orthorhombic PbCaO₃(100) surface, 5.9 Å thin film by HSE -> CBM depth below vacuum 4.30 eV
Pd₂AsSe(001) surface in P2₁/c, 5.7 Å thin film by HSE (remark: doubtful: the average over energy may be far from the value at the Fermi level itself, and can even change the other way) -> N(E) within ~0.2 eV of EF 0.209 states/eV per atom
Bi₂Sr₂O₂Se₃ in C2/m, As_Se defect (10-fold site), 1/9 substitution by PBEsol+D3 -> calculated max. energy gap near EF 1.028 eV, calculated energy gap between occupied and unoccupied states 0.000 eV
Ta-Ru compound Ta₁₁Ru in C2/m by r²SCAN -> unit-cell parameter a 8.050 Å, cell length b 13.83 Å, c 4.632 Å
LuSc3C2F4 in Cm by r²SCAN (remark: doubtful: it relaxed to a cell whose proportions differ from the given one's by over 8%) -> calculated bandgap energy 1.26 eV
TaHf₂S₃Te₃, nanosheet by HSE12s -> N(E) within ~0.4 eV of EF 0.336 states/eV per atom
ordered GaP₀.₅Sb₀.₅ in Cm by r2SCAN+D3(BJ) -> calculated bandgap energy 0.72 eV
Zr₆CN₂ in P3̄1m, neutral Cᵢ defect, 27-atom simulation cell by GGA-PBEsol -> N(E) within ~0.4 eV of EF 0.658 states/eV per atom
ScSb3Se4Te2 in Pm by r2SCAN+D3(BJ) -> effective mass of electrons 0.36 m_e
Ta4GaTeSe3S4 in R3m by PET-MAD-S 1.6 (machine-learned potential) -> cell volume per atom 22.2 Å³ per atom
IrCu3Al6 in P3m1 by PET-OMAD-S (machine-learned potential) -> cell volume per atom 14.8 Å³ per atom
Nb₃Te₂ (niobium telluride) in I4/mmm, I_Te defect, 1/10 substitution by r2SCAN+D3(BJ) -> N(E) within ~0.4 eV of EF 0.523 states/eV per atom